Calculations on Cs4AgBr3 (Cmmm) with r²SCAN+rVV10 shifted to the HSE06 gap yield a calculated absorption threshold measured from the band-gap energy of 0.12 eV, an E_onset (direct absorption, α = 10/μm) of 2.74 eV, a direct absorption coefficient at 589 nm of 0.00 per μm and an ideal solar conversion efficiency of a 0.5 micron thick PV cell without phonon-assisted absorption of 7.9 %.

With r²SCAN+U shifted to the HSE06 gap, we obtain for CoGaTeO6 (#15) a calculated absorption threshold measured from the band-gap energy of 0.08 eV, an E_onset (direct absorption, α = 10/μm) of 2.50 eV, a direct absorption coefficient at 589 nm of 0.00 per μm and an ideal solar conversion efficiency of a 0.5 micron thick PV cell without phonon-assisted absorption of 14.1 %.